First-principles data

When orthorhombic AlInN2 (Pna21) is calculated with DD-RSH-CAM with spin-orbit coupling, the computed DD-RSH-CAM E_g(min. direct) − E_g(fundamental) is 0.00 eV.

We ran DFT (PBEsol) on hexagonal Ir3Sc5 (P63/mcm) and found that its compression modulus is 112 GPa.

We ran DFT (r2SCAN) on Cu6CdAl8ThO24 (Pm-3) and found that its shear modulus is 139 GPa and its Young's modulus is 348 GPa.

When cubic BiPbPd (P213) is calculated with DFT (r2SCAN), the net magnetization is 0.0 μB per atom.

When the (11-1) facet of triclinic Pd2Ni13 (P-1) is calculated with DFT (r2SCAN), the surface energy per unit area is 2.1 J/m².

When SrCa2O3 (C2/m) is calculated with DFT (r2SCAN), the electron density-of-states effective mass is 1.08 m_0, the m*_DOS,h is 3.39 m_0, the minimum energy separation to the next conduction band for states near the CBM is 0.98 eV, the electron effective mass in the lightest direction is 0.53 m_0, the heaviest principal electron mass is 0.61 m_0 and the energy separation between the CBM and the opposite-spin conduction band edge is 0.00 eV.

We ran HSEsol on beta-lead(II) oxide and found that its net magnetization is 0.0 μB per atom.

We ran hybrid DFT (HSE06) on rhombohedral silicon oxide phosphate (R-3) and found that its computed E_g^dir is 7.89 eV.

When corundum iridium(III) oxide is calculated with DFT (r2SCAN), the enthalpy of formation is -0.5 eV per atom.

When the (110) facet of orthorhombic SnGa2Ta5 (Fmmm) is calculated with DFT (r2SCAN), the work function φ is 3.7 eV.

We ran DFT (r2SCAN) on tetragonal Al8Mn4Dy (I4/mmm) and found that its shear modulus is 84 GPa and its Young's modulus is 195 GPa.

When the (110) surface of HfAuAl (F-43m) is calculated with DFT (r2SCAN) (remark: may be polar), the surface energy per unit area is 2.0 J/m².